We ran SOGGA11 on neutral antisite silver on the palladium sublattice (site 2 of 4) in Pd9AgZn2 (No. 123) (48-atom simulation cell) and found that its density of states within about 0.4 eV of the Fermi level is 0.857 states/eV per atom. When a neutral V-on-Ti antisite (site 1 of 2) in Ti3VN4 (Cmmm) (32-atom cell) is calculated with DFT-LDA, the density of states within about 0.4 eV of the Fermi level is 0.536 states/eV per atom. We ran r²SCAN on Ag5In (R32) and found that its density of states within about 0.4 eV of the Fermi level is 0.252 states/eV per atom. We ran WC on Zr4NbC5 (No. 166) and found that its density of states within about 0.4 eV of the Fermi level is 0.237 states/eV per atom.